Calculated properties

crystal  space group  system  method  remark  energy relative to the ferromagnetically initialized state [meV per Cr atom]
Cr1 Te4 Ti2  C2/m, monoclinic  two-up, one-down spin sequence  r²SCAN  doubtful  63.76
Cr1 Pt3  P6$_{3}$/mmc, hexagonal  spin spiral, turn angle 90°  AM05  doubtful  6.435